DFT results

Al2O3 (Pna21), -1% biaxial strain in the (001) plane by rigid-ion Morse (force field) -> strain-induced change in total energy 2.545 meV atom⁻¹, mean in-plane stress σ_∥ (positive = tensile) -4.769 GPa